Compound & Symmetry & Case & Theory & Smallest eigenvalue of the on-site force-constant matrix of K [eV/Å²] & Intermediate principal value of the onsite force-constant tensor Φ_ii of the potassium atom [eV/Å²] & on-site IFC of K (stiffest axis) [eV/Å²] \\
\hline
beta-Ga2O3 & No. 12 & K at the Ga position (KGa), octahedrally coordinated Ga site, q = -2 & r²SCAN & 7.7 & 12.3 & 13.5 \\